DFT results

Li2ReCl6 (#148) by HSE06+D3(BJ) → electron effective mass 2.32 electron masses
RbNa2BN2 (#139) by DFT-LDA → electron effective mass 0.38 electron masses
PdPbF6 (#148) by optB88-vdW → electron effective mass 1.53 electron masses
Mg4ZnSe5 (#166) by DFT-LDA → electron effective mass 0.25 electron masses
Ca2Zn2SeS3 (#5) by r²SCAN+D3(BJ) → electron effective mass 0.28 electron masses
Rb3TaSeTe3 (R3m) by DFT (PBEsol) → electron effective mass 0.96 electron masses
Pb2MgSnTe4 (#99) by HSE06 hybrid DFT (remark: doubtful) → electron effective mass 0.29 electron masses
InAl2P2As (#156) by MVS → electron effective mass 0.34 electron masses
Y2Cu2Te3S (#8) by DFT (PBEsol) (remark: doubtful: the gap is so narrow that the bands may be inverted) → electron effective mass 0.44 electron masses
Rb2BiOF5 (#107) by DFT-LDA → electron effective mass 0.97 electron masses
MgAs2 (#98) by rMS-RPBEl → electron effective mass 0.17 electron masses
SrZnO2 (#63) by r2SCAN meta-GGA → electron effective mass 0.33 electron masses
NaCdPS4 (#82) by r2SCAN meta-GGA → electron effective mass 0.45 electron masses
Zn3Se2Te (#44) by r2SCAN meta-GGA → electron effective mass 0.12 electron masses
K2ScInCl6 (#148) by r²SCAN+rVV10 (remark: doubtful) → electron effective mass 1.63 electron masses
BiSbIn2O6 (#146) by r2SCAN meta-GGA → electron effective mass 0.84 electron masses
Al3P2Bi (#115) by r²SCAN+D4 → electron effective mass 0.41 electron masses
La2OTe2 (#72) by r2SCAN meta-GGA → electron effective mass 0.39 electron masses
Sn5GeSi4 (Imm2) by r2SCAN meta-GGA → electron effective mass 0.14 electron masses
Li2SrO2 (#164) by mBEEF → electron effective mass 0.77 electron masses
LaScCu2O4 (P-3m1) by EV93 (remark: doubtful) → electron effective mass 1.25 electron masses
H2Ba2SOI2 (#8) by r2SCAN meta-GGA → electron effective mass 0.80 electron masses
CuBiZrS4 (#74) by r2SCAN meta-GGA → electron effective mass 0.35 electron masses
YSc2GaN4 (#47) by mBJ (remark: doubtful) → electron effective mass 0.39 electron masses